Q: What does PBEsol give for BaCaW2O8 (I-4) (-0.5% biaxial strain in the (001) plane)?
A: The lattice strain Δd/d$_0$ of the (001) planes is 0.510 %.

Q: What does GLLB-SC give for rutile O$_2$Sn?
A: The electron band mass is 0.25 m_0.
As measured, it has an electron mass of 0.3 m_e (density-of-states).

Q: What does RPBE give for Ir$_3$Si$_3$VZr$_2$ (Amm2)?
A: The N(E) within ~0.2 eV of E$_F$ is 0.542 states/eV per atom, the DOS spin polarization near E$_F$ is 9.61 % and the highest spin moment of any atom is 1.307 Bohr magnetons.

Task: estimate the PW91 result for Al$_6$Co$_2$Pt (P4/mmm) (at 8 GPa).
Answer: N(E) within ~0.2 eV of E$_F$ 0.484 states/eV per atom

Task: estimate the HSE06 result for a 2D form of BrCrO.
Answer: ionization energy 6.95 eV

Task: estimate the SevenNet-l3i5 (machine-learned potential) result for wurtzite InP (P6$_3$mc) (+0.8% uniaxial strain along [1-100]).
Answer: softest optical mode frequency at q = 0 (negative if unstable) 68.11 cm^-1

Task: estimate the PBE result for HfN$_2$Zr (P$\bar{6}$m2) (-1.5% biaxial strain in the (11-20) plane).
Answer: unit-cell edge length a 3.143 Å, c lattice constant 5.387 Å, theoretical density 10.61 g/cc, mean nearest-neighbor separation 2.242 Å, smallest first-neighbour distance of zirconium 2.262 Å and longest Zr bond length in the first coordination shell 2.290 Å

Task: estimate the MACE-MPA-0 (machine-learned potential) result for AsInPSb (Pmm2).
Answer: softest optical mode frequency at q = 0 (negative if unstable) -119.0 cm^-1